fluorine substituting for oxygen at the 180-degree domain wall on (100) in tetragonal PbTiO3, a, b lattice-matched to SrTiO3, defect charge +1 e, position (0, 0.5, 0.5) in fractions of the non-polar parent unit cell, 1 defect/65 Å² of domain wall, wall constrained to stay flat while moving | LDA on r²SCAN+rVV10 geometries (remark: not checked against measurements; uncorrected for its images' field, which can attract the wall; may not be converged with the cell's length) | migration barrier for the domain-wall step through the defect, easier direction: 0.343 eV | barrier to the wall stepping through the defect in the less favourable direction: 0.401 eV | ΔE_barrier for the DW to pass the defect, overall, easier direction: 0.442 eV | overall activation energy for the domain wall to cross the defect, harder direction: 0.442 eV
wurtzite GaN containing 33.3 at.% lutetium relative to total cations, film orientation (0001), +1% biaxial strain, Ga32Lu16N48 simulation cell, one quasi-random structure | r²SCAN+rVV10 (remark: this method missed its lab check) | in-plane optical dielectric constant (perpendicular to c): 5.86 | ε∞ (E ∥ c): 5.98
SiOCH model surface of methylated a-SiO2 (2.8 Si-CH3/nm², 1.4 OH/nm²), tricarbonyl(trimethylenemethane)ruthenium adsorbed on a full inhibitor layer of HCOOH (bound by HCOOH + OH* → CHO2* + H2O; 1.4 per nm²), less one molecule per cell,, 1.45 nm² of surface per supercell | r²SCAN+rVV10 (remark: one patch of a glass that a learned potential made; the slab may have a lower form) | shortest hydrogen–silicon distance, from the molecule to the surface: 3.04 angstrom | precursor Ru height above the top non-hydrogen atom of the undisturbed layer: 2.2 angstrom | net Bader charge on the adsorbed molecule: 0.00 e
amorphous InGaZnO4 with 6.9 OH groups/nm², N atom (in H8NSi3; bonded to 3 Si) of reacted trisilylamine (split into H8NSi3 (on O) and H (on Ga)), surface concentration Γ = 0.86 nm⁻² | HSE06 ΔSCF on r²SCAN+rVV10 geometries (remark: not checked against measurements; one small patch, and a learned potential made the glass; the surface is metastable, as it has a lower form; other products may be lower) | N 1s binding energy shift relative to N bonded to 3 Si in gas-phase SiH3(NSi2H6): -1.19 eV
the gas-phase dissociative electron attachment e⁻ + Pt(acac)2 → Pt(acac) + acac⁻, acac: acetylacetonato | r²SCAN-D4//ωB97X-D3(BJ) (remark: not checked against measurements) | E_th (thermochemical, 0 K): 2.33 eV
β-gallia, substitutional C impurity at the O site, charge -2, on the O site with 4 Ga at 1.87 to 2.07 Å, atom: C with 4 Ga at 1.86 to 1.95 Å, part of the defect | r²SCAN ΔSCF (remark: such values missed their lab check; less sure, as charge may have moved towards the hole) | ΔE_B(C 1s) relative to C_i (q = +4): -12.04 eV | final-state relaxation contribution to the C 1s BE shift (reference: C interstitial at charge +4): -1.26 eV
gas-phase reaction VOI3 → VOI2 + I | PBE0-D3(BJ) | r(V-I), leaving ligand, reactant geometry: 2.491 angstrom | overall Wiberg-Mayer bond order between the leaving ligand and the rest of the complex: 1.06 | relaxed force constant of the dissociating bond: 183 N/m | Q_Bader(L), L = leaving ligand, reactant geometry: -0.35 e | unrelaxed electronic dissociation energy: 233 kJ/mol
O2 on chlorinated monoclinic HfO2(-111) with 2.3 terminal and 6.9 bridging Cl per nm², 0.76 intact molecules per nm² | r²SCAN+rVV10 | surface distortion energy: 0.00 eV | molecular deformation energy on adsorption: 0.00 eV | interaction term of the adsorption energy, with adsorbate and surface in their deformed geometries: -0.13 eV | nonlocal dispersion contribution to the adsorption energy: -0.09 eV | ΔE_ZPE on adsorption: 0.01 eV | highest harmonic wavenumber of the adsorbate: 1624 cm^-1
monolayer MoS2, one impact of a neutral 25 eV H atom, incident along the normal, aimed at a point 0.1 Å from the highest Mo atom, on a line that passes 1.77 Å from S at the top and 1.80 Å from S at the top, slab at 0 K, depths below the host's highest atom, negative above it | r²SCAN molecular dynamics (remark: one trajectory, not a mean) | E_k(slab) after 53.7 fs: 0.49 eV
a Si dangling bond (backed by two O and one Si) near the interface of SiO2 on Si(110), 1.4 Å into the amorphous SiO2 from interface 1, total charge 0, reaction: Si-H + HF → Si-F + H2 | r²SCAN+rVV10 (remark: one path at one site in one model; not checked against measurements) | energy of the reaction's starting structure, taking the isolated uncharged passivated site plus HF in vacuum as zero: -0.53 eV | transition-state energy relative to the isolated neutral passivated site and gas-phase HF: 0.92 eV | energy of the separated products relative to the separated reactants: -1.58 eV
reaction of HF with Si(NH2)2(OSiH3)(NHSiH3) in water to give SiH3(NH2) and SiF(NH2)2(OSiH3), 1 mol dm⁻³ in pure water, undissociated forms, no explicit solvent | PBE0-D3(BJ)/SMD//B3LYP-D4 (remark: checked against only a few measurements; the continuum hydrates HF too weakly) | ΔG of reaction (25 °C): -75.7 kJ/mol
*Ti(CH3)Cl → *Ti(CH3) + *Cl on the N/Ti-terminated TiN(100) facet | rev-vdW-DF2 (remark: this method missed its lab check; the top lies below the separated reactants or products) | E_a from the adsorbed reactant: 1.54 eV
ZnO (zinc monoxide), vacancy–vacancy defect pair (Va_O–Va_O), net magnetization 1 μB (q = +3), 0 μB (q = +2) | DD-r²SCAN + one-dimensional multiphonon theory with HSE06 coupling (remark: one charge is never the lowest (negative U); the pair isn't bound at some charges; the repulsion is overstated; depends on where the coupling is taken; such values missed their lab check badly, and real capture can be far faster) | hole capture cross section by direct multiphonon emission at 300 K for the defect in charge state +2: 1.4e-21 cm²
free-standing (001) slab of tetragonal (P42/nmc) ZrO2 with 6 cation layers, clean surfaces, biaxial strain ε = -3%, indices of the 3.6 × 3.6 × 5.2 Å bulk cell | r²SCAN+rVV10 (remark: the same calculation in HSE06 missed its lab check; the k-mesh can miss a band edge) | IP (bulk VBM, average of both sides): 8.12 eV
C (carbon) (Fd-3m, #227), perfect 60° dislocation, Burgers vector 1/2⟨110⟩, line along ⟨110⟩, glide plane (111), core structure: glide set, with a 5/7 ring and its core atoms paired along the line, dipole array with cores 12 Å apart | dielectric-dependent r²SCAN hybrid on r²SCAN geometries (remark: the same calculation in HSE06 missed its lab check) | highest occupied level relative to the bulk VBM (bulk band gap 5.59 eV): 0.05 eV | E_LUMO − E_VBM(bulk) (bulk E_g = 5.59 eV): 4.59 eV
ligand exchange between [VO2(OH)2]⁻ and C3H4O4 yielding [VO2(C3H2O4)(H2O)]⁻ and H2O in aqueous solution, ligand, in any protonation state: malonate | ωB97M-V/SMD//B3LYP-D4 with 12 explicit outer waters plus a DLPNO-CCSD(T) correction found without them (remark: not checked against measurements, and ωB97M-V/SMD's mean absolute error on binding constants is 1.8 log units; a large T1 diagnostic) | base-10 logarithm of the equilibrium constant at 25 °C: 5.0